## eta-Cu2In (P63/mmc), on the lattice of Ni2In
revPBE results
electronic DOS in a window of about ±0.2 eV centered on the Fermi energy: 0.188 states/eV per atom